Calculated properties

| compound | symmetry | case | method | remark | energy relative to the unstrained cell [meV/atom] | mean in-plane stress, positive in tension [GPa] |
|---|---|---|---|---|---|---|
| tetragonal NiFe2Mn | P4/mmm | (001) plane strained biaxially by +1.6%, remaining dimensions unchanged | r2SCAN | doubtful | 6.044 | 4.659 |